Computed values

| Crystal | Symmetry | Method | Remark | Hole conductivity effective mass (directional harmonic mean) [m_0] |
|---|---|---|---|---|
| MgSb2F8 | C2/m | r2SCAN+D3(BJ) | doubtful | 3.160 |